Calculated properties

formula  symmetry  case  functional  result
K2MgPd2  P4/nmm  wavelength: 633, thickness: 10  DFT-PBEsol  mean absorption cross section per unit volume of a small sphere in water at wavelengths from 400 to 700 nm 55.2 μm² per μm³; mean absorption cross section per unit volume of a small sphere in water at wavelengths from 700 to 1350 nm 15.9 μm² per μm³; ⟨ε2^inter⟩ (λ = 800–2500 nm) 6.7
Cr3Si-type HgZr3  -  wavelength: 633, thickness: 10  DFT-PBEsol  mean absorption cross section per unit volume of a small sphere in water at wavelengths from 400 to 700 nm 15.5 μm² per μm³; mean absorption cross section per unit volume of a small sphere in water at wavelengths from 700 to 1350 nm 2.9 μm² per μm³; ⟨ε2^inter⟩ (λ = 800–2500 nm) 65.7
GaNiBaNa  #63  wavelength: 633, thickness: 10  DFT-PBEsol  mean absorption cross section per unit volume of a small sphere in water at wavelengths from 400 to 700 nm 35.9 μm² per μm³; mean absorption cross section per unit volume of a small sphere in water at wavelengths from 700 to 1350 nm 9.9 μm² per μm³; ⟨ε2^inter⟩ (λ = 800–2500 nm) 28.8
RhLu4I5  #12  -  r2SCAN+rVV10  mean absorption cross section per unit volume of a small sphere in water at wavelengths from 400 to 700 nm 9.2 μm² per μm³
Sn4Sc  #63  wavelength: 633, thickness: 10  DFT-PBEsol  mean absorption cross section per unit volume of a small sphere in water at wavelengths from 400 to 700 nm 11.5 μm² per μm³; mean absorption cross section per unit volume of a small sphere in water at wavelengths from 700 to 1350 nm 2.2 μm² per μm³; ⟨ε2^inter⟩ (λ = 800–2500 nm) 72.1
Ru2BaSb2  #139  wavelength: 633, thickness: 10  DFT-PBEsol  mean absorption cross section per unit volume of a small sphere in water at wavelengths from 400 to 700 nm 17.7 μm² per μm³; mean absorption cross section per unit volume of a small sphere in water at wavelengths from 700 to 1350 nm 6.4 μm² per μm³; ⟨ε2^inter⟩ (λ = 800–2500 nm) 21.7